Computed values

1. BN in F-43m, carbon on the nitrogen site next to hydrogen in an interstitial position, charge -1, spin 1/2, about Cs symmetry, nucleus: B with 1 H at 1.39 Å, 2 N at 1.51 Å and 1 C at 1.52 Å, with the most spin: HSE06 (remark: this charge is never the stable one; in a test radical the isotropic part was over 25% off the all-electron value) principal ¹¹B hyperfine coupling constant of smallest magnitude 22.8 MHz, principal ¹¹B hyperfine coupling constant with the second-largest absolute value 22.9 MHz, largest-magnitude principal value of A(¹¹B) 133 MHz, core-polarization contribution to the ¹¹B isotropic hyperfine coupling constant -54.0 MHz